Calculated properties

* O vacancy near the interface of nitrided SiO2 on 4H-SiC(11-20), 0.6 Å into the amorphous SiO2 from interface 1, at a site bonded to 2 Si: HISS (remark: one site in one model; the same calculation in HSE06 missed its lab check) effective Hubbard correlation energy U of the defect at charge +1 -0.18 eV, effective Hubbard correlation energy U of the defect at charge 0 4.78 eV
* clean TiN(100), one impact of a neutral 25 eV Cl atom, incident along the normal, on a line that passes 1.08 Å from N at the top and 1.12 Å from Ti 0.2 Å below the top, slab at 0 K, depths below the host's highest atom, negative above it: r2SCAN molecular dynamics (remark: the total energy wasn't well conserved; one trajectory, not a mean) projectile kinetic energy at 0.7 fs 27.83 eV, projectile kinetic energy at 5.8 fs 28.17 eV, projectile kinetic energy at 10.9 fs 27.34 eV, projectile kinetic energy at 16.3 fs 21.37 eV, projectile kinetic energy at 21 fs 10.60 eV, projectile kinetic energy at 24.9 fs 6.01 eV
* H transfer from adsorbed N2H4 to the surface, leaving adsorbed NH2NH, on Ru(0001) already bearing 1.9 MeCp ligands per square nanometer, 1.59 nm² cell: r2SCAN+rVV10//rev-vdW-DF2 (remark: the same calculation in rev-vdW-DF2 missed its lab check on clean surfaces' barriers; any barrier to entering the layer is left out) transition-state energy referenced to the vapour-phase reactant -0.57 eV
* aqueous oxidation of the Si-H bond of Si(OH)-H on an edge of a ten-atom cage cut from silicon and capped with H, as on a (100) face (a cluster model of silicon) by H2O2 with F⁻, 3 further explicit waters, etchant at 1 mol/L, its parts already together, multistep oxidation: ωB97M-V/SMD//B3LYP-D4 (remark: this method missed its lab check) electronic energy ΔE of the prereaction complex referenced to the free reactants -47.6 kJ/mol, E_elec rel. to isolated reactants (TS1, Si-O formation/H transfer) 0.1 kJ/mol, electronic energy of INT (adduct) relative to infinitely separated reactants -9.5 kJ/mol, electronic energy of transition state 2 with respect to the isolated reactants, H-O formation, Si-H cleavage, O-O cleavage and H transfer 44.2 kJ/mol, electronic energy of the post-reactive complex measured from the reactants at infinite separation -497.2 kJ/mol
* the reaction SiH3Br* → SiH3* + Br* on Si-terminated ZrSi2(021) (axes c < a < b): harmonic transition-state theory on rev-vdW-DF2 (remark: this method missed its lab check on barriers) log10 of the rate constant of the forward reaction in s⁻¹ at 200 °C 11.0, log10 of the rate constant of the forward reaction in s⁻¹ at 300 °C 11.2, log10 of the rate constant of the forward reaction in s⁻¹ at 400 °C 11.3, log10 of the reverse rate coefficient in s⁻¹ per surface site at 300 °C, for unit coverages of the reacting species -3.0, log₁₀ of the surface reaction probability per collision from the gas phase at 300 °C -0.6
* F transport along the symmetric Σ13 (431)[-111] tilt grain boundary in bcc W: RPBE (remark: the same calculation in r2SCAN missed its lab check) excess energy of F on a substitutional site over the most favorable F configuration there 0.50 eV, energy of interstitial F above the most favourable F configuration there 0.00 eV
* Mo((CH3)3CN)2Cl2* -> Mo((CH3)3CN)2Cl* + Cl* on Mo(110) with 14.3×10¹⁴ Zn cm⁻² preadsorbed, 1.75 nm² cell: harmonic transition-state theory on RPBE//rev-vdW-DF2 (remark: may be too fast, as any rise to the separated fragments isn't counted) log₁₀ of the surface reaction probability per collision from the gas phase at 300 °C -14.2
* shorted Hf0.5Zr0.5O2-based FeCAP (Pca21 phase, (111) orientation) with Ir(111) electrodes, 6 cation planes thick, ordered alloy, fcc Ir strained to fit the film, abrupt single-domain model, polarization counted from cubic fluorite, with 1 O added for each outermost cation at its top interface, polarized toward the top interface: LDA on r2SCAN+rVV10 geometries (remark: not checked against measurements) electron barrier shift ΔΦe at the upper interface (nonstoichiometric minus stoichiometric) 0.77 eV
* monoclinic ZrO2(001) hydroxylated to 7.5 bridged OH groups/nm², C atom (in C7H11HfN; bonded to 3 H and N; one of 2 alike) of the adsorbed product of the step O-H* + O-Hf(C5H5)(NMe2)2* → (O)2Hf(C5H5)(NMe2)* + HNMe2 (earlier: HfCp(NMe2)3 binds at O-H and loses NMe2 as HNMe2), coverage 0.93 per nm²: HSE06 ΔSCF on r2SCAN+rVV10 geometries (remark: not checked against measurements; the product may have lower forms) C 1s core-level shift relative to C bonded to 3 H and one N in gas-phase CpHf(NMe2)3 -0.38 eV
* amorphous 1:2:1 indium-gallium-zinc oxide, Ga atom (bonded to 4 O; 3.67 Å from the defect) at an O vacancy holding one H (charge -1; as H on metal; the missing O was bonded to 1 In, 1 Ga and 1 Zn; nearest metals Ga at 1.6 Å, Zn at 1.7 Å, In at 2.5 Å, Zn at 3.2 Å and Ga at 3.2 Å): HSE06 on r2SCAN geometries (remark: such values missed their lab check; a learned potential made the glass; metals trap two of the electrons, and in HSE06 such forms are almost never as stable as charge +1) C_Q (e²qQ/h) of ⁷¹Ga -22.4 MHz
* (10-10) surface of GaN, capped with one NH2 per top-layer Ga and one H per top-layer N, after uptake of 8.1 HCl per nm², 0.99 nm² cell: r2SCAN+rVV10 ΔV_vac relative to the unmodified surface, referenced to the bulk-like potential in the slab interior 1.78 eV
* perovskite BaZrO3 with 4 Hf for Zr in 8 formula units, one quasi-random cell, stress-free, space group P42/mmc, pseudocubic axes a ≤ b ≤ c: PBEsol on r2SCAN+rVV10 geometries (remark: this method missed its lab check) optical dielectric constant along the a axis 4.83, electronic dielectric constant ε∞ along b 4.83, clamped-ion dielectric constant in the c direction 4.83
* amorphous 1:3:6 indium-gallium-zinc oxide, Ga atom (bonded to 5 O; 3.18 Å from the defect) at interstitial H (charge -1; as a hydroxyl; nearest metals Zn at 2.6 Å, Zn at 2.6 Å, Zn at 2.6 Å, Ga at 2.6 Å and Zn at 2.8 Å): LAK on r2SCAN geometries (remark: such values missed their lab check; a learned potential made the glass; it may ionize in a larger cell; metals trap two of the electrons, and in HSE06 such forms are almost never as stable as charge +1; includes a lasting rearrangement of the glass) C_Q (e²qQ/h) of ⁷¹Ga -26.1 MHz
* bilayer of α-In2Se3-type Ga2Te3 (fourfold side down) on α-In2Se3-type Ga2Te3 (fourfold side up) sliding from AcBbA BaAcB to AcBbA CbBaC stacking, sites lettered from the bottom, anions in capitals: optB86b-vdW (remark: not checked against measurements; a layer's own planes slip at some shifts, so it may keep its form only by symmetry) lattice constant (fixed at the monolayer value) 4.109 Å
* GaAl3P4 (P-43m), interstitial Si, an ordered alloy: r2SCAN (remark: the guest may have taken a host atom's site) nearest-neighbor Si-P distance (charge state +4) 2.25 Å
* La2O3 (0001) (hexagonal, hydroxylated, 10.0 OH/nm²), reaction OH* + H2S → SH* + H2O (surface group's replacement), 1.20 nm² cell: rev-vdW-DF2//r2SCAN+rVV10 (remark: not checked against measurements; no saddle was found; the barrier from the intact adsorbed state is unknown; the product isn't quite the equation's) effective energy barrier including the desorption step (largest climb from any state to any later state) 0.36 eV
* gallium arsenide, Zr_Ga center, charge 0, spin 1/2, about D2 symmetry, nucleus: Ga with 4 As at 2.44 to 2.46 Å, 4.05 Å from the atom with the most spin, mean of 4 alike: HSE06 net spin within the atom's Voronoi cell 0.012 electrons, PAW-sphere s spin population of the atom 0.007 electrons, spin-up minus spin-down p occupation in the atom's PAW sphere 0.005 electrons
* h-BN (P63/mmc), N on B's site, at the measured lattice, charge +2, atom: B with 3 N at 1.41 to 1.52 Å, 2.5 Å from the defect: PBEsol ΔSCF on r2SCAN geometries (remark: such values missed their lab check, which had only other elements; less sure, as charge may have moved towards the hole) B 1s core-level shift relative to the perfect crystal 2.56 eV
* α-cristobalite SiO2(101) with a single-silanol density of 4.9 nm⁻², band of the Zr-O stretch of OH bonded to Zr (the lower in wavenumber of 2 such; 2 modes per cell) at the reacting site before the step Zr-O-H* + Hf(NMe2)4 → Zr-O-Hf(NMe2)3* + HNMe2 (earlier: ZrCl4 binds at O-H and loses Cl as HCl, then H2O replaces the grafted group's Cl with OH, releasing HCl (three times)), 1.6 nm² cell: r2SCAN+rVV10 (remark: such values missed their lab check in r2SCAN+rVV10; less sure, as it couples to atoms that were held) harmonic wavenumber of the lowest mode in the band 549 cm^-1, harmonic frequency ω of the band's highest-frequency mode 581 cm^-1
* surface reaction MoI4_ad → MoI3_ad + I_ad on Si-terminated Mo3Si(110) in the presence of 7.4 coadsorbed Cl per nm², 1.35 nm² cell: rev-vdW-DF2 (remark: the layer rearranges into a higher form than its reference, and a lower one may exist) d(Mo–I) at the transition state for the bond being cleaved 3.45 Å, modulus of the imaginary harmonic frequency of the transition structure on a rigid slab 21 cm^-1, net adsorbate charge at the transition state from Bader analysis 0.30 e, zero-point energy correction to the forward activation energy 0.00 eV
* amorphous 2:1:3 indium-gallium-zinc oxide, O atom (bonded to 1 In and 3 Zn; 3.72 Å from the defect) at interstitial H (charge +1; as a hydroxyl; nearest metals Zn at 2.4 Å, In at 2.5 Å, Zn at 2.7 Å, In at 2.7 Å and Ga at 3.0 Å): LAK on r2SCAN geometries (remark: such values missed their lab check; a learned potential made the glass; includes a lasting rearrangement of the glass) ¹⁷O quadrupole coupling C_Q (eQV_zz/h) 3.06 MHz
* HfO2(-111) (monoclinic, clean surface), ordered monolayer of the phosphonic acid C6H2F5O3P (R-PO(OH)2 → RPO3H* + H*, R = pentafluorophenyl, H* on a surface anion): optB88-vdW on rev-vdW-DF2 geometries (remark: this kind of calculation missed its lab check; at one density or more, protons moved, so the layer isn't quite the equation's product) molecular surface concentration (2.29 or 3.44, whichever has the lower energy per molecule) 2.29 molecules/nm²
* zinc selenide, (H_i–H_i) defect complex, charge 0, D2d symmetry, atom: the other of the defect's two H, with 1 H as neighbours: r2SCAN ωE (stiffest axis, all other atoms clamped) 3030 cm^-1, middle principal Einstein frequency of the atom with the rest of the lattice held fixed 593 cm^-1, Einstein-oscillator wavenumber ν̃_E for one atom vibrating along its axis of smallest force constant in an otherwise rigid lattice 348 cm^-1
* tungsten carbide (P-6m2, no. 187), Ge diffusion via vacancies, on C's site, paired with a vacancy of C: r2SCAN (remark: not checked against measurements; activation energies built on it missed their lab check) Em in the (001) plane 3.89 eV, upper-bound activation energy for migration in three dimensions 6.01 eV, E_saddle,max (solute hops) − E_min (solute–vacancy pair) 3.22 eV
* rutile germanium dioxide, Cu_Ge center, charge 0, spin 3/2, about Cs symmetry, nucleus: Cu with 6 O at 1.90 to 1.98 Å, part of the defect and with the most spin: PBEsol on HSE06 geometries (remark: transition-metal guests' couplings missed their lab check; not a gapped ground state in this method; the orbital term is left out, and may be large) axial hyperfine parameter b of copper-63 (A∥ = a_iso + 2b) -8.81 MHz
* H2O2* dissociation to 2 OH* on Ir(111) pre-covered with 7.8 Cl atoms/nm², 1.03 nm² cell: RPBE//rev-vdW-DF2 (remark: not checked against measurements; the layer rearranges into a higher form than its reference, and a lower one may exist; the search may have missed a lower arrangement of the layer) reaction energy for separately adsorbed reactants and products -1.70 eV
* Al- and Mo-codoped o-Hf0.5Zr0.5O2 (Pca2₁), Al at 12.5% and Mo at 6.25% of the cation sublattice, stress-free, one quasi-random Hf13Zr13Al4Mo2O64 cell, uniform polarization reversal with oxygen crossing the cation planes, through Pbcm: LDA (remark: the same calculation in r2SCAN+rVV10 missed its lab check; real films switch at far lower fields) intrinsic coercive field from the maximum slope of the switching path, forward 16.0 MV/cm, intrinsic coercive field from max. dE/dP along the path, backward switching 15.6 MV/cm
* amorphous In-Ga oxide (In:Ga = 1:1), O atom (bonded to 2 In and 2 Ga; 3.53 Å from the defect) at two interstitial H from a split H2 (charge 0; as one H on metal and a hydroxyl; the metals nearest to either H are In at 1.8 Å, Ga at 2.3 Å, In at 2.7 Å, In at 2.7 Å and In at 2.8 Å): HSE06 on r2SCAN geometries (remark: such values missed their lab check; a learned potential made the glass) ¹⁷O quadrupole coupling C_Q (eQV_zz/h) 3.05 MHz
* AlI3* → AlI2* + I* on the Al-terminated Al3Ti(110) surface with 3.6 N(CH3)2/nm² preadsorbed, 1.4 nm² cell: harmonic transition-state theory on rev-vdW-DF2 (remark: this method missed its lab check on clean surfaces' barriers; the barrier may be too high, as the path starts above the reactants' lowest state; the saddle has no imaginary mode on a rigid slab; the layer rearranges into a higher form than its reference, and a lower one may exist; may be too fast, as any rise to the separated fragments isn't counted) decadic logarithm of the reactive sticking coefficient at 300 °C in the absence of blocking by the layer -2.4
* acid hydrolysis of the Si–N bond in the SiCN cluster model Si(OH)3-N(CH3)SiH3 by aqueous H3O⁺, 3 further explicit waters, etchant at 1 mol/L, associative path: ωB97M-V/SMD//B3LYP-D4 (remark: this method missed its lab check) free energy of the pre-reaction complex with respect to the isolated reactants at 25 °C 15.9 kJ/mol, Gibbs free energy of the first transition state (Si-O bond formation) relative to the separated reactants at 25 °C 27.6 kJ/mol, Gibbs free energy of the intermediate (adduct) relative to the separated reactants at 25 °C 15.5 kJ/mol, Gibbs free energy ΔG at 25 °C of the second transition state, in which the Si–N bond breaks and H is transferred, referenced to infinitely separated reactants 32.2 kJ/mol, ΔG of the product complex vs. separated reactants (25 °C) -49.4 kJ/mol
* gaseous ZnH(NEtMe), name: (ethylmethylamido)hydridozinc: G0W0@ωB97X-D3(BJ)//ωB97X-D3(BJ) (remark: not checked against measurements) IE of occupied level 8, numbered from the top with degenerate levels merged 15.0 eV, IE of occupied level 9, numbered from the top with degenerate levels merged 15.4 eV, IE of occupied level 10, numbered from the top with degenerate levels merged 15.8 eV, IE of occupied level 11, numbered from the top with degenerate levels merged 17.0 eV, IE of occupied level 12, numbered from the top with degenerate levels merged 17.0 eV, IE of occupied level 13, numbered from the top with degenerate levels merged 19.5 eV
* clean Cu2O(111) surface, Cl atom (in Cl3Si; bonded to Si, and to Cu of the surface) of reacted SiCl4 (split into Cl3Si (on Cu and O) and Cl (on Cu)), coverage 0.81 per nm²: PBEsol ΔSCF on r2SCAN+rVV10 geometries (remark: its lab check passed, but had no case like this; another termination may be more stable; the surface is metastable, as it has a lower form; includes a rearrangement of the slab; other products may be lower; less sure, as electrons probably drifted into a level that the hole pulls down) Cl 2p3/2 core ionization energy (relative to the vacuum level of the surface with no adsorbate, calibrated using one experimental peak) 205.81 eV